DFT results

[r²SCAN+rVV10] PH3 adsorbed on GaN(0001) with 3/4 ML F (three F per four top Ga atoms), coverage 0.95 × 10¹⁴ cm⁻², molecular state (remark: the slab has an unscreened polarization field; a bond of the surface opens): shortest bond from adsorbate P to surface Ga = 2.38 Å, largest change in P-H bond length on adsorption = -0.022 Å